[LDA] perovskite (SrTiO3)_4 cell with 2 H inserted interstitially and 1 of the Sr sites left empty, lowest arrangement found, stress-free, space group Cm, pseudocubic axes a ≤ b ≤ c, single domain at 0 K and fixed strain (remark: the same calculation in r2SCAN+rVV10 missed its lab check; a very soft mode makes the permittivity uncertain along one axis; functionals disagree over twofold along one direction; the cell is polar, so this may be a frozen ferroelectric's response; omits the quantum motion that keeps real SrTiO3 non-polar): mean static relative permittivity = 440, static dielectric constant along a = 1260, static permittivity in the b direction = 33.2, static dielectric constant along c = 31.4
[PBEsol] rutile-phase TiO2, (001) film clamped to the lattice of SnO2, space group I-4, the ideal rutile cell's axes a ≤ b, single domain at 0 K and fixed strain (remark: the same calculation in r2SCAN+rVV10 missed its lab check; undoped rutile TiO2 comes out much too soft): mean static relative permittivity = 103, static out-of-plane permittivity = 155, static dielectric constant along a = 77.4, static permittivity in the b direction = 77.4, static dielectric constant along c = 155
[PBEsol] anatase TiO2 with 1 Al for Ti and 1 V for Ti in 8 formula units, lowest arrangement found, stress-free, space group P2, the ideal anatase cell's axes a ≤ b, single domain at 0 K and fixed strain (remark: the same calculation in r2SCAN+rVV10 missed its lab check; a very soft mode makes the permittivity uncertain along one axis; functionals disagree on whether it's polar; the cell is polar, so this may be a frozen ferroelectric's response): mean static relative permittivity = 92.6, static dielectric constant along a = 120, static permittivity in the b direction = 120, static dielectric constant along c = 37.2
[PBEsol] rutile TiO2 with 2 Y_Ti and 1 V_O per 8-f.u. cell, lowest arrangement found, (001) film at +2% biaxial strain, space group Imm2, the ideal rutile cell's axes a ≤ b, single domain at 0 K and fixed strain (remark: the same calculation in r2SCAN+rVV10 missed its lab check; undoped rutile TiO2 comes out much too soft): mean static relative permittivity = 38.9, static out-of-plane permittivity = 39.8, static dielectric constant along a = 38.5, static permittivity in the b direction = 38.5, static dielectric constant along c = 39.8
[r2SCAN+rVV10] polar orthorhombic (Pca21) HfO2 with Ti on 12.5% of the cation sites, (111) film at 0% biaxial strain, one quasi-random Hf28Ti4O64 cell (remark: not checked against measurements): ⟨ε^S⟩, static relative permittivity = 25.2, out-of-plane static dielectric constant at fixed strain = 24.9, average high-frequency dielectric constant ε∞ = 5.01, low-frequency dielectric constant along [100], the long axis, at constant strain = 21.9, b-axis static k value at fixed strain = 27.4, static dielectric tensor component ε33 at fixed strain, with 3 along the polar axis c = 26.4
[r2SCAN] t-phase Hf0.5Zr0.5O2 (space group P42/nmc) with 6.25 cation% La and 6.25 cation% P, stress-free, one quasi-random Hf14Zr14La2P2O64 cell (remark: the same calculation in r2SCAN+rVV10 missed its lab check; the tetragonal cell is distorted, and is tetragonal only on average; the cell is held, and may deform if free): ⟨ε^S⟩, static relative permittivity = 43.5, minimum principal static dielectric constant (clamped, constant strain) = 25.1, intermediate principal value of the clamped static dielectric tensor = 46.5, largest eigenvalue of the static dielectric tensor at fixed strain = 58.9
[PBEsol] HfO2:Al,Nb (6.25 and 6.25 cat%, respectively) in the monoclinic P21/c phase, clamped to the polar phase's (001) plane at +2% biaxial strain, in its own lowest orientation, one quasi-random Hf28Al2Nb2O64 cell (remark: not checked against measurements): ⟨ε^S⟩, static relative permittivity = 19.3, low-frequency clamped dielectric constant normal to the film, long and twofold axes in-plane = 21.9, average high-frequency dielectric constant ε∞ = 5.00, minimum principal static dielectric constant (clamped, constant strain) = 16.2, intermediate principal value of the clamped static dielectric tensor = 19.7, largest eigenvalue of the static dielectric tensor at fixed strain = 22.0
[r2SCAN] monoclinic (P21/c) Hf0.5Zr0.5O2 with Si on 6.25% of the cation sites, clamped to the polar phase's (111) plane at +3% biaxial strain, in its own lowest orientation, one quasi-random Hf15Zr15Si2O64 cell (remark: not checked against measurements): ⟨ε^S⟩, static relative permittivity = 20.1, static relative permittivity perpendicular to the film plane, strain held fixed, long axis inclined about 55° and twofold axis about 55° to the normal, the normal within the obtuse monoclinic angle = 19.6, average high-frequency dielectric constant ε∞ = 4.70, minimum principal static dielectric constant (clamped, constant strain) = 16.3, intermediate principal value of the clamped static dielectric tensor = 20.9, largest eigenvalue of the static dielectric tensor at fixed strain = 23.0
[r2SCAN+rVV10] monoclinic (P21/c) ZrO2 with Ga on 12.5% of cation sites and F on 6.25% of anion sites, stress-free, one quasi-random Zr28Ga4O60F4 cell: ⟨ε^S⟩, static relative permittivity = 18.7, minimum principal static dielectric constant (clamped, constant strain) = 16.4, intermediate principal value of the clamped static dielectric tensor = 19.3, largest eigenvalue of the static dielectric tensor at fixed strain = 20.4
[PBEsol] rutile TiO2 with 2 Ga_Ti and 1 V_O per 8-f.u. cell, lowest arrangement found, (110) film at 0% biaxial strain, space group P1, the ideal rutile cell's axes a ≤ b, single domain at 0 K and fixed strain (remark: the same calculation in r2SCAN+rVV10 missed its lab check; functionals disagree on whether it's polar; for one orientation of the dopants; the cell is polar, so this may be a frozen ferroelectric's response; undoped rutile TiO2 comes out much too soft): mean static relative permittivity = 93.9, static out-of-plane permittivity = 97.6, static dielectric constant along a = 95.5, static permittivity in the b direction = 127, static dielectric constant along c = 59.2
[r2SCAN+rVV10] monoclinic (P21/c) HfO2 with Sc on 3.12% of cation sites and H on 1.56% of anion sites, stress-free, one quasi-random Hf31ScO63H cell: ⟨ε^S⟩, static relative permittivity = 17.1, minimum principal static dielectric constant (clamped, constant strain) = 14.1, intermediate principal value of the clamped static dielectric tensor = 17.8, largest eigenvalue of the static dielectric tensor at fixed strain = 19.3
[LDA] HfO2:Sr (Pca2₁, 6.25% cation-site substitution, 3.12% of O sites vacant for charge balance), (001) film at 0% biaxial strain, one quasi-random Hf30Sr2O62 cell (remark: not checked against measurements): ⟨ε^S⟩, static relative permittivity = 21.2, out-of-plane static dielectric constant at fixed strain = 22.1, average high-frequency dielectric constant ε∞ = 5.04, low-frequency dielectric constant along [100], the long axis, at constant strain = 19.5, b-axis static k value at fixed strain = 22.1, static dielectric tensor component ε33 at fixed strain, with 3 along the polar axis c = 22.1
[LDA] HfO2:Ba (Pca2₁, 3.12% cation-site substitution, 1.56% of O sites vacant for charge balance), (111) film at -3% biaxial strain, one quasi-random Hf31BaO63 cell (remark: not checked against measurements): ⟨ε^S⟩, static relative permittivity = 20.5, out-of-plane static dielectric constant at fixed strain = 22.2, average high-frequency dielectric constant ε∞ = 5.18, low-frequency dielectric constant along [100], the long axis, at constant strain = 18.1, b-axis static k value at fixed strain = 20.9, static dielectric tensor component ε33 at fixed strain, with 3 along the polar axis c = 22.5
[r2SCAN] ZrO2 with the monoclinic P21/c structure, Ga acceptors on 12.5% of the cation sublattice, O-site vacancies (3.12%) providing charge compensation, clamped to the polar phase's (001) plane at -2% biaxial strain, in its own lowest orientation, one quasi-random Zr28Ga4O62 cell (remark: not checked against measurements): ⟨ε^S⟩, static relative permittivity = 19.3, static relative permittivity perpendicular to the film plane, strain held fixed, long axis along the normal and twofold axis lying in the plane = 17.0, average high-frequency dielectric constant ε∞ = 4.78, minimum principal static dielectric constant (clamped, constant strain) = 16.6, intermediate principal value of the clamped static dielectric tensor = 20.0, largest eigenvalue of the static dielectric tensor at fixed strain = 21.3
[PBEsol] tetragonal (P42/nmc) ZrO2 with Mg on 3.12% of the cation sites and compensating vacancies on 1.56% of the O sites, clamped to the polar phase's (001) plane at -1% biaxial strain, in its own lowest orientation, one quasi-random Zr31MgO63 cell (remark: the same calculation in r2SCAN+rVV10 missed its lab check): ⟨ε^S⟩, static relative permittivity = 47.0, static κ normal to the film at fixed strain, in-plane fourfold axis = 63.2, minimum principal static dielectric constant (clamped, constant strain) = 20.3, intermediate principal value of the clamped static dielectric tensor = 56.0, largest eigenvalue of the static dielectric tensor at fixed strain = 64.7
[r2SCAN] Pca2_1 Hf0.5Zr0.5O2:(Al,Ge) with 6.25% Al and 3.12% Ge on the cation sublattice and 1.56% charge-compensating V_O on the O sublattice, stress-free, one quasi-random Zr15Hf14Al2GeO63 cell: ⟨ε^S⟩, static relative permittivity = 27.7, low-frequency dielectric constant along [100], the long axis, at constant strain = 19.9, b-axis static k value at fixed strain = 28.1, static dielectric tensor component ε33 at fixed strain, with 3 along the polar axis c = 35.1
[LDA] rutile TiO2 with 1 Hf for Ti in 8 formula units, (101) film clamped to the lattice of MoO2, space group P1, the ideal rutile cell's axes, single domain at 0 K and fixed strain (remark: the same calculation in r2SCAN+rVV10 missed its lab check; for one orientation of the dopants; the cell is polar, so this may be a frozen ferroelectric's response; undoped rutile TiO2 comes out much too soft): mean static relative permittivity = 161, static out-of-plane permittivity = 152, static dielectric constant along a = 126, static permittivity in the b direction = 177, static dielectric constant along c = 180
[r2SCAN] Zr-doped tetragonal HfO2 (P42/nmc, 25% cation substitution) with dopants sequentially filling adjacent cation planes perpendicular to the a axis of the polar phase, stress-free, Hf24Zr8O64 cell (remark: the same calculation in r2SCAN+rVV10 missed its lab check; functionals disagree widely): ⟨ε^S⟩, static relative permittivity = 111.3, minimum principal static dielectric constant (clamped, constant strain) = 17.0, intermediate principal value of the clamped static dielectric tensor = 153.6, largest eigenvalue of the static dielectric tensor at fixed strain = 163.3
[LDA] (P, N) co-doped rutile TiO2 with 1 P replacing Ti and 1 N replacing O in 8 formula units, lowest arrangement found, stress-free, space group P1, the ideal rutile cell's axes a ≤ b, single domain at 0 K and fixed strain (remark: the same calculation in r2SCAN+rVV10 missed its lab check; the cell is polar, so this may be a frozen ferroelectric's response; undoped rutile TiO2 comes out much too soft): mean static relative permittivity = 64.9, static dielectric constant along a = 50.8, static permittivity in the b direction = 73.0, static dielectric constant along c = 70.9
[PBEsol] Ca3Ti2O7 member of the Ruddlesden-Popper homologous series, (001) film at 0% biaxial strain, space group Cmc21, the ideal Ruddlesden-Popper cell's axes a ≤ b, single domain at 0 K and fixed strain (remark: the same calculation in r2SCAN+rVV10 missed its lab check; the cell is polar, so this may be a frozen ferroelectric's response): mean static relative permittivity = 74.7, static out-of-plane permittivity = 26.8, static dielectric constant along a = 98.7, static permittivity in the b direction = 98.7, static dielectric constant along c = 26.8
[r2SCAN] ZrO2:Zn (Pca2₁, 3.12% cation-site substitution, 1.56% of O sites vacant for charge balance), (111) film at 0% biaxial strain, one quasi-random Zr31ZnO63 cell (remark: not checked against measurements): ⟨ε^S⟩, static relative permittivity = 25.9, out-of-plane static dielectric constant at fixed strain = 26.1, average high-frequency dielectric constant ε∞ = 4.98, low-frequency dielectric constant along [100], the long axis, at constant strain = 21.6, b-axis static k value at fixed strain = 27.6, static dielectric tensor component ε33 at fixed strain, with 3 along the polar axis c = 28.5
[r2SCAN+rVV10] tetragonal (P42/nmc) Hf0.5Zr0.5O2 with Gd on 6.25% of the cation sites and compensating vacancies on 1.56% of the O sites, clamped to the polar phase's (111) plane at -1% biaxial strain, in its own lowest orientation, one quasi-random Hf15Zr15Gd2O63 cell (remark: this method missed its lab check; the tetragonal cell is distorted, and is tetragonal only on average; functionals disagree widely): ⟨ε^S⟩, static relative permittivity = 45.1, out-of-plane static permittivity at fixed strain, fourfold axis about 55° from the film normal = 48.3, minimum principal static dielectric constant (clamped, constant strain) = 22.8, intermediate principal value of the clamped static dielectric tensor = 36.2, largest eigenvalue of the static dielectric tensor at fixed strain = 76.2
[r2SCAN] ZrO2:Lu (Pca2₁, 6.25% cation-site substitution, 1.56% of O sites vacant for charge balance), (001) film at 0% biaxial strain, one quasi-random Zr30Lu2O63 cell (remark: not checked against measurements): ⟨ε^S⟩, static relative permittivity = 25.6, out-of-plane static dielectric constant at fixed strain = 28.1, average high-frequency dielectric constant ε∞ = 4.95, low-frequency dielectric constant along [100], the long axis, at constant strain = 21.5, b-axis static k value at fixed strain = 27.1, static dielectric tensor component ε33 at fixed strain, with 3 along the polar axis c = 28.1
[r2SCAN+rVV10] ZrO2:Sc,V (9.38 and 9.38 cat%, respectively) in the monoclinic P21/c phase, stress-free, one quasi-random Zr26Sc3V3O64 cell: ⟨ε^S⟩, static relative permittivity = 22.8, minimum principal static dielectric constant (clamped, constant strain) = 17.4, intermediate principal value of the clamped static dielectric tensor = 24.1, largest eigenvalue of the static dielectric tensor at fixed strain = 26.7
[LDA] rutile TiO2 with 5 Sn for Ti in 8 formula units, one quasi-random cell, stress-free, space group Imm2, the ideal rutile cell's axes a ≤ b, single domain at 0 K and fixed strain (remark: the same calculation in r2SCAN+rVV10 missed its lab check; the cell is polar, so this may be a frozen ferroelectric's response; undoped rutile TiO2 comes out much too soft): mean static relative permittivity = 37.9, static dielectric constant along a = 44.6, static permittivity in the b direction = 44.6, static dielectric constant along c = 24.5
[LDA] polar orthorhombic (Pca21) Hf0.5Zr0.5O2, (011) film at +2% biaxial strain, one quasi-random Hf16Zr16O64 cell (remark: not checked against measurements): ⟨ε^S⟩, static relative permittivity = 24.7, out-of-plane static dielectric constant at fixed strain = 25.4, average high-frequency dielectric constant ε∞ = 5.32, low-frequency dielectric constant along [100], the long axis, at constant strain = 21.8, b-axis static k value at fixed strain = 26.7, static dielectric tensor component ε33 at fixed strain, with 3 along the polar axis c = 25.7
[LDA] Ba-doped SrTiO3 perovskite (2 Ba replacing Sr per 8 f.u.), one quasi-random cell, stress-free, space group Cm, pseudocubic axes a ≤ b ≤ c, single domain at 0 K and fixed strain (remark: the same calculation in r2SCAN+rVV10 missed its lab check; a very soft mode makes the permittivity uncertain along one axis; the cell is polar, so this may be a frozen ferroelectric's response; its symmetry isn't settled; omits the quantum motion that keeps real SrTiO3 non-polar): mean static relative permittivity = 454, static dielectric constant along a = 610, static permittivity in the b direction = 378, static dielectric constant along c = 378
[r2SCAN] monoclinic (P21/c) ZrO2 with Sr on 9.38% of the cation sites and compensating vacancies on 4.69% of the O sites, stress-free, one quasi-random Zr29Sr3O61 cell: ⟨ε^S⟩, static relative permittivity = 20.3, minimum principal static dielectric constant (clamped, constant strain) = 17.5, intermediate principal value of the clamped static dielectric tensor = 21.0, largest eigenvalue of the static dielectric tensor at fixed strain = 22.3
[r2SCAN] polar o-phase ZrO2 (Pca2_1) doped with Ca on 3.12% of cation sites, with 1.56% of the O sites vacant for charge compensation and a further 3.12% vacant uncompensated, stress-free, one quasi-random Zr31CaO61 cell (remark: not checked against measurements): ⟨ε^S⟩, static relative permittivity = 26.6, average high-frequency dielectric constant ε∞ = 5.38, low-frequency dielectric constant along [100], the long axis, at constant strain = 22.0, b-axis static k value at fixed strain = 27.3, static dielectric tensor component ε33 at fixed strain, with 3 along the polar axis c = 30.5
[PBEsol] erbium-doped tetragonal ZrO2 (space group P42/nmc) with Er on 6.25% of its cation sites and compensating vacancies on 1.56% of its O sites, clamped to the polar phase's (111) plane at 0% biaxial strain, in its own lowest orientation, one quasi-random Zr30Er2O63 cell (remark: the same calculation in r2SCAN+rVV10 missed its lab check): ⟨ε^S⟩, static relative permittivity = 43.0, out-of-plane static permittivity at fixed strain, fourfold axis about 55° from the film normal = 41.3, minimum principal static dielectric constant (clamped, constant strain) = 22.0, intermediate principal value of the clamped static dielectric tensor = 53.2, largest eigenvalue of the static dielectric tensor at fixed strain = 54.0
[r2SCAN] ZrO2 with the monoclinic P21/c structure, Dy acceptors on 18.8% of the cation sublattice, O-site vacancies (4.69%) providing charge compensation, stress-free, one quasi-random Zr26Dy6O61 cell: ⟨ε^S⟩, static relative permittivity = 19.3, minimum principal static dielectric constant (clamped, constant strain) = 17.0, intermediate principal value of the clamped static dielectric tensor = 19.9, largest eigenvalue of the static dielectric tensor at fixed strain = 21.0
[LDA] anatase cell of 8 TiO2 units with 1 N and 1 F occupying O positions, lowest arrangement found, stress-free, space group Cmm2, the ideal anatase cell's axes a ≤ b, single domain at 0 K and fixed strain (remark: the same calculation in r2SCAN+rVV10 missed its lab check): mean static relative permittivity = 43.0, static dielectric constant along a = 48.7, static permittivity in the b direction = 54.7, static dielectric constant along c = 25.7